Simulation summary

| compound | space group | functional | formation energy per atom [eV/atom] |
|---|---|---|---|
| calcium platinum germanide CaPtGe2 | Immm | DFT-r2SCAN | -0.8 |